formula & space group & system & method & remark & result \\
\hline
Ga$_2$Al$_4$CrV$_4$SiO$_{24}$ & P1, triclinic & interstitial Cu atom & r²SCAN & - & single-atom copper binding energy in the host 0.09 eV; relaxation volume Ω$_{rel}$ of an interstitial copper atom 4.9 Å³; net spin moment change of the simulation cell after inserting one copper atom 1 Bohr magnetons \\
Cd3AsI3 & Cmc21 & - & DD-RSH-CAM with spin-orbit coupling & - & computed lowest direct band-to-band transition energy minus band gap in DD-RSH-CAM 0.00 eV \\
Ti$_2$Fe$_2$CoAl & P3m1, trigonal & - & r²SCAN & - & bulk modulus B 207 GPa \\
Ni$_3$In$_2$S$_2$ & R$\bar{3}$m, rhombohedral & - & r²SCAN & - & E$_{form}$ -0.5 eV/atom \\
cubic Lu$_2$O$_3$ & - & (111)-oriented surface & r²SCAN & - & ionisation energy 5.7 eV \\
LaIrS & P2$_1$3, cubic & - & r²SCAN & - & ρ$_{calc}$ 9.72 g cm⁻³; energy of cohesion 5.87 eV/atom \\
Ac$_2$Ti$_3$O$_9$ & P$\bar{3}$m1, trigonal & - & r²SCAN & - & ρ$_{calc}$ 6.82 g cm⁻³; energy of cohesion 6.87 eV/atom \\
sulvanite-type Cu$_3$TaTe$_4$ & - & - & r²SCAN & - & volume per atom 26 Å^3/atom \\
B2 RhGa & - & (210)-oriented surface & r²SCAN & - & electron work function 4.6 eV \\
CsNd$_2$CuSe$_4$ & Cmcm, orthorhombic & - & HSE06 & 4f levels left out & computed bandgap 1.7 eV \\
Ca$_3$HfSi$_2$O$_9$ & P2$_1$/c, monoclinic & - & HSE06 & - & computed minimum direct band gap 6.57 eV \\
Tl$_2$GeO$_3$ & C2/c, monoclinic & (11$\bar{1}$)-oriented surface & r²SCAN & - & γ$_{surf}$ 0.2 J/m^2 \\
TlCuMg17Cd5S24 & P1 & - & r2SCANh & - & computed electronic band gap E$_g$ with SOC included 1.64 eV; decomposition energy ΔE$_d$ (compound minus competing phases) 36 meV atom⁻¹ \\
Bi12Ga11BO48 & Cmm2 & no spin & HSE06 & - & E$_{form}$ -1.1 eV/atom \\
Fe$_6$Ga$_2$Al & C2/m, monoclinic & - & r²SCAN & - & modulus of rigidity 57 GPa; Young's modulus E 153 GPa \\
VO2 & P21/c & (110) surface & r2SCAN+rVV10 & - & γ$_{surf}$ 0.8 J/m^2 \\
SrCaZnBi$_2$ & Cmc2$_1$, orthorhombic & - & HSE06 & without spin-orbit coupling & computed bandgap 0.4 eV \\
Rb$_4$Nb$_4$SbO$_6$(B$_2$O$_5$)$_3$(BO$_3$) & P1, triclinic & (100)-oriented surface & r²SCAN & - & γ$_{surf}$ 0.3 J/m^2 \\
NaGdI4 & P2/c & - & r²SCAN & - & volume per atom 42 Å^3/atom \\
Mg$_3$RuW$_4$O$_{16}$ & P$\bar{1}$, triclinic & - & r2SCAN+U & - & E$_{form}$ -2.3 eV/atom \\
PdAl$_4$F$_{15}$ & C2/c, monoclinic & - & r²SCAN & - & ρ$_{calc}$ 3.76 g cm⁻³; decomposition energy ΔE$_d$ (compound minus competing phases) 20 meV atom⁻¹; energy of cohesion 4.96 eV/atom \\
Nb$_2$WRe$_5$N$_{12}$ & P321, trigonal & - & GGA-PBEsol & - & net spin moment 0.1 μB/atom \\
Co$_3$Si & P6$_3$/mmc, hexagonal & (20$\bar{2}$1)-oriented surface & r²SCAN & - & electron work function 4.6 eV \\
CuRu2O6 & P-1 & - & r2SCAN+U & - & ρ$_{calc}$ 5.10 g cm⁻³; decomposition energy ΔE$_d$ (compound minus competing phases) 53 meV atom⁻¹ \\
BaTa$_2$O$_6$ & P6$_3$/mcm, hexagonal & - & DD-r2SCANH with spin-orbit coupling & - & difference between the lowest direct and fundamental band gaps (E$_{dir}$ − E$_g$) in DD-r2SCANH 0.19 eV \\
Sr$_2$Al$_3$O$_6$ & I$\bar{4}$3m, cubic & - & r²SCAN & - & volume per atom 18 Å^3/atom \\
Y$_9$Bi$_2$RuSe$_6$ & R$\bar{3}$, rhombohedral & - & r2SCAN+rVV10 & - & volume per atom 26 Å^3/atom \\
NaAgAl2(CO3)2(OH)4 & C2/m & (101) surface & r²SCAN & - & ionisation energy 5.4 eV \\
Y$_{10}$Pt$_5$Bi & Aea2, orthorhombic & - & r²SCAN & - & ρ$_{calc}$ 8.38 g cm⁻³; decomposition energy ΔE$_d$ (compound minus competing phases) 41 meV atom⁻¹; energy of cohesion 5.51 eV/atom; N(E$_F$) 0.90 per eV per atom \\
sulvanite-type Cu$_3$NbTe$_4$ & - & neutral Cu vacancy & r2SCAN+rVV10 & - & vacancy-induced change in total magnetic moment 0.00 Bohr magnetons \\
VCu & P4/nmm, tetragonal & (201)-oriented surface & r²SCAN & - & γ$_{surf}$ 2.2 J/m^2 \\
SmRu$_2$Ge$_2$ & I4/mmm, tetragonal & - & r²SCAN & - & ρ$_{calc}$ 9.20 g cm⁻³; decomposition energy ΔE$_d$ (compound minus competing phases) -104 meV atom⁻¹; N(E$_F$) 0.43 per eV per atom \\